r2SCAN gives W on Hf's site next to interstitial H in monoclinic HfO2 (P21/c) (charge 0, C1 symmetry, local vibrational mode: the highest of 3, mainly a stretch of W-H) a vibrational frequency in the harmonic approximation of 2157 cm⁻¹ and a wavenumber ν̃ in the harmonic approximation for ²H on the defect's H site of 1531 cm⁻¹. HSE06 on r2SCAN geometries gives Ti on C's site at the Lomer edge dislocation in C (Fd-3m) (Burgers vector 1/2⟨110⟩, line along ⟨110⟩, glide plane (001), core structure: 5/7 ring, one defect per 10.1 Å of line) (remark: the same calculation in r2SCAN missed its lab check in Si; the crystal between the cell's cores is strongly sheared) a segregation energy to the dislocation with EF at VBM + 0.03 eV, sign chosen so that positive means attraction of 7.02 eV and a segregation energy to the dislocation with EF at VBM + 4.49 eV, sign chosen so that positive means attraction of 8.74 eV.